Simulation summary

formula, symmetry, theory, elastic tensor component C44 [GPa], Poisson's ratio (Hill), polycrystalline longitudinal elastic wave velocity vl [km s⁻¹], polycrystalline transverse sound velocity [km s⁻¹], θD from the mean sound velocity [K], experiment
YbAgGe, P-62m, MACE-MPA-0 (machine-learned potential), 42.83, 0.281, 3.357, 1.852, 221.1, "C44 = 34.4 GPa (hexagonal, single crystal, 4.2 K, zero field, ultrasonic phase comparison)"